Computed values

compound	space group	theory	formation energy [eV atom⁻¹]
Ge2IrNiPd2	P-4m2, tetragonal	DFT (PBE)	-0.4
AsNb4P3	Cm, monoclinic	DFT (PBE)	-0.9